DFT results

| compound | space group | method | contrast of the mask's dense lines [%] | mask's difference in best focus between two pitches [nm] |
|---|---|---|---|---|
| tau4-Al3FeSi2 | Pbcn | Meep, on r2SCAN | 90.4 | 14.0 |
| Hf2BBi | P63/mmc | Meep, on r2SCAN | 94.6 | 8.1 |
| DyHg2Sc | Fm-3m | Meep, on r2SCAN | 93.2 | 14.0 |
| BiHf3 | Pm-3n | Meep, on r2SCAN | 93.8 | 7.7 |